Crystal	Space group	Case	Functional	Remark	Result
bixbyite yttrium sesquioxide	-	substitutional Al impurity at the Y site next to a substitutional N impurity at the O site, charge +2, spin 1/2, on the Y site with 6 O at a mean 2.28 Å, about C1 symmetry, nucleus: O with 1 N at 1.39 Å and 3 Y at 2.27 to 2.54 Å, 1.39 Å from the atom with the most spin	PBEsol on HSE06 geometries	-	isotropic hyperfine parameter a for ¹⁷O -7.23 MHz; electron–nuclear dipolar coupling constant T for ¹⁷O (A∥ = A_iso + 2T) -33.2 MHz; eQV_zz/h at the ¹⁷O nucleus -10.5 MHz; net spin within the atom's Voronoi cell 0.196 electrons
polar orthorhombic (Pca21) ZrO2	-	(101) film at 0% biaxial strain, uniform polarization reversal through the tetragonal structure	r²SCAN+rVV10	this method missed its lab check; real films switch at far lower fields	ideal coercive field from the steepest point of the switching energy profile, forward 11.3 MV/cm; ideal coercive field from the steepest point of the switching energy profile, backward 11.2 MV/cm
OH-terminated amorphous InGaZnO4 (6.9 OH nm⁻²)	-	band of the O-H stretch of OH bonded to In and Zr (mixed with the O-H stretch of OH bonded to Ga; one mode per cell) at the reacting site after the step O-ZrCl3* + H2O → O-ZrCl2(OH)* + HCl (earlier: ZrCl4 binds at O-H and loses Cl as HCl), cell area 1.2 nm²	GGA-PBEsol	not checked against measurements; one small patch, and a learned potential made the glass; other bonds also changed, which the equation doesn't show; the product may have lower forms	infrared intensity per cell for polarization perpendicular to the surface 0.0 km/mol
C DB with three Si nearest neighbours near the interface of SiO2/4H-SiC, polar faces	-	0.8 Å into the 4H-SiC from interface 2, the C face, (000-1), of 4H-SiC against SiO2, total charge +1, reaction: C-H → bare C + H in a nearby bond	r²SCAN	one path at one site in one model; the products have a lower arrangement; only H's modes are counted; the same calculation in HSE06 missed its lab check	ΔZPE of the forward barrier for H -0.138 eV; zero-point correction to the forward migration or reaction barrier for ²H -0.098 eV; ΔE_ZPE,rev (H) -0.141 eV; ZPE correction to the reverse activation energy (D) -0.100 eV; change in reaction energy due to zero-point energy, for hydrogen 0.003 eV; difference in zero-point energy between products and reactants, with deuterium 0.002 eV
neighbouring Nb_Mo + F_S defect pair in a free-standing 2H-MoS2 monolayer	-	-	rev-vdW-DF2	not checked against measurements	formation energy when neutral (from bcc Nb, F2 gas, bcc Mo and α-S) -2.30 eV
the (21-31) twin boundary in hcp Ti	-	-	r²SCAN	not checked against measurements; r2SCAN puts another bulk phase lower; may depend on the cell's size; the boundary is a wide layer	work of separation per unit area 3.49 J/m2
amorphous Ga2O3 (a-Ga2O3)	-	O atom (bonded to 3 Ga; 3.98 Å from the defect) at an O vacancy holding two H (charge 0; as two H on metals; the missing O was bonded to 3 Ga; nearest metals Ga at 1.8 Å, Ga at 1.9 Å, Ga at 2.0 Å, Ga at 2.8 Å and Ga at 3.2 Å)	r²SCAN	not checked against measurements; a learned potential made the glass; with the core hole its sign may differ	O 1s binding energy shift in the initial-state approximation, relative to the O mean in the pristine film -0.24 eV; initial-state oxygen 1s core-electron binding energy minus that of the same atom without the defect 0.04 eV
Sb-for-W substitution in amorphous W64B20N16	-	averaged over sites	RPBE on r²SCAN geometries	not checked against measurements; a learned potential made the glass; some hops don't start from their lowest state; some hops differ from the host atom's; only 2 sites gave a value; sites were chosen for an easy hop of the host's atom	energy gained on bringing a W vacancy from far away to a neighbouring site 0.97 eV
Ir(111)/double-layer graphene coincidence interface containing Ti	-	solute replacing Ir at its most open site, area per solute 0.83 nm², 13:16 surface unit-cell matching, misorientation 13.9°, graphene ε = -0.5% / -0.5%	r²SCAN+rVV10	not checked against measurements; an idealized interface, with no sites tried inside the graphene	segregation energy ΔE_seg from a bulk Ir substitutional site (negative if bound) 0.25 eV
3C-carborundum	-	substitutional B impurity at the Si site next to a C-on-Si antisite defect, 3C polytype, charge +1, Cs symmetry, local vibrational mode: the 5th highest of 6, mostly of atoms other than the defect's C and B, in a phonon gap	r²SCAN	its lab check passed, but had no case like this; the structure may be metastable in r2SCAN	ν_harm 687 cm⁻¹; harmonic vibrational frequency with the defect's ¹¹B replaced by ¹⁰B 689 cm⁻¹; harmonic wavenumber for ¹²C → ¹³C isotopic substitution at a site 1.64 Å from the B atom of the defect 676 cm⁻¹
amorphous gallium-zinc oxide (1:2 Ga:Zn)	-	O atom (bonded to 2 Ga and 2 Zn; 3.19 Å from the defect) at interstitial H (charge -1; as a hydroxyl; nearest metals Zn at 2.2 Å, Zn at 2.4 Å, Zn at 2.4 Å, Zn at 2.4 Å and Zn at 2.7 Å)	r²SCAN	not checked against measurements; a learned potential made the glass; metals trap two of the electrons, and in HSE06 such forms are almost never as stable as charge +1; includes a lasting rearrangement of the glass; without the cell's charged background, about 0.2 eV higher per unit of positive charge; with the core hole its sign may differ	O 1s binding energy shift in the initial-state approximation, relative to the O mean in the pristine film -0.18 eV; initial-state oxygen 1s core-electron binding energy minus that of the same atom without the defect 0.01 eV
amorphous gallium-zinc oxide (5:1 Ga:Zn)	-	Ga atom (bonded to 5 O at 1.89 to 2.18 Å), defect-free quenched configuration #5	r²SCAN	such values missed their lab check; a learned potential made the glass	C_Q (e²qQ/h) of ⁷¹Ga 12.7 MHz; electric field gradient asymmetry parameter 0.52
Ge(100)-(2×1), with one OH and one H on each dimer, and every OH on the same side of the row	-	Zn atom (in C2H5Zn; bonded to C, and to 2 O of the surface) of the adsorbed product of the step O-H* + ZnEt2 → O-ZnEt* + C2H6, coverage 0.78 per nm²	PBEsol ΔSCF on r²SCAN+rVV10 geometries	not checked against measurements; the product may have lower forms	ΔBE of Zn 2p3/2 vs. 2-fold C-coordinated Zn in gas-phase Zn(C2H5)2 -1.82 eV
cubic aluminium antimonide	-	Fe interstitial, q = +1, 3 unpaired spins, without phonon-carrier scattering	PBEsol (partly with r²SCAN force constants) + T-matrix and Boltzmann transport	the same calculation in r2SCAN missed its lab check on dopants that give free carriers; the defect's scattering is probably a little low; leaves out scattering by the defect's spin or reorientation; sensitive to a small gap between the defect's levels	number density of defects degrading the 300 K lattice thermal conductivity by 10% 8.5e+18 cm⁻³; number density of defects degrading the 300 K lattice thermal conductivity by 50% 1.3e+20 cm⁻³
non-crystalline HfO2 on top of a single WS2 monolayer	-	O atom (bonded to 2 Hf at 1.96 Å with an angle of 138°; 3.0 Å from the defect's centre; 1.7 Å into the amorphous HfO2 from the interface) at an O dangling bond (backed by one Hf) with F in place of the O (charge 0; 1.5 Å into the amorphous HfO2 from the interface) in a stack	r²SCAN ΔSCF on HSE06+D3(BJ) geometries	atoms' shifts narrowly missed their lab check; one small model of the interface	O 1s core-level shift (CLS) referenced to the same atom in the defect-free cell -0.23 eV
amorphous gallium-zinc oxide (2:1 Ga:Zn)	-	O atom (bonded to 2 Ga and 1 Zn; 2.92 Å from the defect) at an O vacancy holding one H (charge -1; as H on metal; the missing O was bonded to 2 Ga and 1 Zn; nearest metals Ga at 1.4 Å, Zn at 1.8 Å, Ga at 2.2 Å, Ga at 3.1 Å and Ga at 3.2 Å)	HSE06 on r²SCAN geometries	such values missed their lab check; a learned potential made the glass; metals trap two of the electrons	¹⁷O C_Q 5.46 MHz
Ru(0001), with a full layer of H in fcc hollows	-	C atom (in a molecule with no bond to the surface; bonded to H, 2 C and Hf; one of 5 alike) of intact adsorbed HfCp(NMe2)3, coverage 0.99 per nm²	r²SCAN+rVV10	at best metastable, as a reacted form is lower	bonded C–H distance 1.08 Å; smallest bonded C–C distance 1.41 Å; maximum C–C bond length 1.42 Å; bonded C–Hf distance 2.50 Å; vertical distance above the highest heavy atom of the adsorbate-free surface 5.3 Å
ZrSiO4	I41/amd	vacancy of Zr, net spin 0 μB at charge -2 and 1 μB at charge -3	HISS	one charge is never the lowest (negative U)	configuration-coordinate difference ΔQ between the q = -2 and q = -3 equilibrium geometries 6.10 amu^½ Å; maximum ionic displacement between the -2 and -3 charge states 0.87 Å
α-cristobalite SiO2(101) with 4.9 single silanols per nm²	-	reaction Sn-O-H* + SiCl4 → Sn-O-SiCl3* + HCl (next cycle's ligand exchange; following O-H* + SnCl4 → O-SnCl3* + HCl and then O-SnCl3* + H2O → O-SnCl2(OH)* + HCl and then O-SnCl2(OH)* + H2O → O-SnCl(OH)2* + HCl and then O-SnCl(OH)2* + H2O → O-Sn(OH)3* + HCl; the grafted Sn is bonded to one O and one OH of the surface), 1.63 nm² cell	r²SCAN+rVV10	the starting surface has a lower form	length of the new silicon–oxygen bond in the reaction product 1.59 Å
amorphous In-Ga-Zn-O (In:Ga:Zn = 1:2:1)	-	O atom (bonded to 4 In; 2.77 Å from the defect) at an O vacancy holding two H (charge 0; as two H on metals; the missing O was bonded to 2 In, 1 Ga and 1 Zn; nearest metals Zn at 2.1 Å, In at 2.2 Å, Ga at 2.3 Å, In at 2.4 Å and In at 3.3 Å)	HSE06 on r²SCAN geometries	such values missed their lab check; a learned potential made the glass	¹⁷O C_Q -2.08 MHz
amorphous In-Ga oxide (In:Ga = 2:1)	-	In atom (bonded to 5 O; to 6 O without the defect; 2.53 Å from the defect) at an O vacancy (charge +2; the missing O was bonded to 2 In and 1 Ga; nearest metals Ga at 1.9 Å, In at 2.5 Å, In at 2.8 Å, In at 3.2 Å and In at 3.6 Å)	r²SCAN	such values missed their lab check, which had only other elements; a learned potential made the glass; includes a lasting rearrangement of the glass	¹¹⁵In NQCC (C_Q) -298 MHz; electric field gradient asymmetry parameter 0.83
the third transition state in the aqueous cleavage of the Ge-O bond of Ge(OGeH3)(OH)2-OGeH3 (a cluster model of GeO2) by H2O2 (keeping its O-O bond)	-	3 further explicit waters, etchant at 1 mol/L, associative path; at this point: Ge-O breaks	B3LYP-D4/C-PCM	-	germanium–oxygen separation along the bond to the leaving group 2.549 Å; magnitude of the imaginary frequency ν‡ 55 cm⁻¹
diamond cubic elemental silicon	Fd-3m, No. 227	substitutional Au atom next to a substitutional Bi atom, M_tot = 3 μ_B at q = +1, M_tot = 2 μ_B at q = 0, metastable state at q = 0	HISS	the spin is unsure; this method missed its lab check	(+/0) CTL above the VBM 0.38 eV; (+/0) CTL below the CBM 1.04 eV
aqueous Si(OSiH3)(OH)2-OSiH3 + HF2⁻ reaction (Si–O cleavage, SiO2 cluster model)	-	no additional explicit H2O molecules, 1 mol/L etchant, associative route	B3LYP-D4/C-PCM	this method missed its lab check; with so few waters the barrier may be far off	Gibbs free energy at 25 °C of the upper point relative to the lower point (points taken from the ωB97M-V barrier) 55.2 kJ/mol
hexagonal gallium mononitride	-	Al interstitial, +1 charge state, excluding phonon scattering by free carriers, isotropic average	HSE06 (partly with r²SCAN force constants) + T-matrix and Boltzmann transport	the same calculation in r2SCAN missed its lab check on dopants that give free carriers; the defect's scattering is probably a little low; rough, as an atom is too loosely held to be harmonic	lattice contribution to the thermal conductivity at 300 K with 1 × 10¹⁷ defects per cm³ 237 W m⁻¹ K⁻¹; phonon thermal conductivity at 300 K and a defect density of 1 × 10¹⁸ cm⁻³ 228 W m⁻¹ K⁻¹; κ_lat(300 K) at a defect concentration of 1×10¹⁹ cm⁻³ 185 W m⁻¹ K⁻¹; lattice thermal conductivity at 300 K for a defect concentration of 1 × 10²⁰ cm⁻³ 86.7 W m⁻¹ K⁻¹; κ_ph (T = 300 K, n_def = 1 × 10²¹ cm⁻³) 27.9 W m⁻¹ K⁻¹
h-boron nitride	-	substitutional C impurity at the B site, net spin moment: 1 μB for charge 0, 0 μB for charge -1	HSE	such energies were too low in their lab check	vertical absorption energy for exciting an electron from the defect at charge -1 to the conduction band 1.05 eV; vertical transition energy for radiative hole capture, initial charge state -1 4.50 eV
non-crystalline CaMgSi2O6	-	reaction Mg-O + NH3 → Mg-NH2 + H-O of one molecule with one Mg-O bond, at one 2.19 Å bond picked as typical, with the attacked Mg bonded to 6 O, and the leaving O to 1 Si, 2 Mg and 1 Ca at angles of 93°, 113° and 138° to the bond, with the molecule beside it, before it reacts	r²SCAN+rVV10	a learned potential made the glass; other bonds change too	attacked-Mg Bader charge 1.70 e; net atomic charge of the leaving O from Bader analysis -1.63 e; Bader charge of the nitrogen from the molecule -1.28 e; Bader charge on the transferred H atom 0.41 e
YCl3 + SiCl3 → YCl2 + SiCl4 (abstraction, gas phase)	-	-	transition-state theory with Eckart tunneling on ωB97M-V//ωB97X-D3(BJ)	not checked against measurements; in ωB97M-V at 300 °C it's limited by the products' separation, so only an upper bound; overstated, as the saddle lies below the reactants	log10 k at 100 °C (high-pressure limit, k in cm³ molecule⁻¹ s⁻¹) -17.9; log10 k at 200 °C (high-pressure limit, k in cm³ molecule⁻¹ s⁻¹) -16.3; log10 k at 300 °C (high-pressure limit, k in cm³ molecule⁻¹ s⁻¹) -15.2; log10 k at 400 °C (high-pressure limit, k in cm³ molecule⁻¹ s⁻¹) -14.4
theta-aluminum(III) oxide	C2/m, No. 12	substitutional Mg impurity at the Al site next to a substitutional Mg impurity at the Al site, lowest formation energy configuration for each q	HSEsol	the supercell may bias an open shell's anisotropy; not checked against measurements	formation energy sensitivity to equibiaxial tensile strain in the (001) plane for the defect with charge 0, ∂E_form/∂ε -245 meV/%; dE_f/dε (uniaxial stress ∥ [100], tensile ε > 0, q = 0) -50 meV/%
clean tantalum (110) surface	-	reaction OH* → O* + H* (ligand's decomposition on a metal; following H2O → OH* + H), 1.23 nm² surface cell	r²SCAN+rVV10	-	TS bond length of the O–H bond that is cleaved 1.15 Å; lower bound on ν‡ (imaginary mode, absolute value) 1075 cm⁻¹
amorphous indium-zinc oxide (1:1 In:Zn)	-	Zn atom (bonded to 5 O; to 4 O without the defect; 3.34 Å from the defect) at an O vacancy (charge +2; the missing O was bonded to 2 In and 2 Zn; nearest metals In at 2.1 Å, In at 2.2 Å, Zn at 2.4 Å, Zn at 2.7 Å and Zn at 3.3 Å)	HSE06 on r²SCAN geometries	such values missed their lab check; a learned potential made the glass	nuclear quadrupole coupling constant C_Q of ⁶⁷Zn 16.3 MHz
hafnium(IV) silicate	I41/amd, No. 141	substitutional Cu impurity at the Si site	r²SCAN	this charge state isn't settled	Bader charge of the Cu atom in charge state 0 1.48 e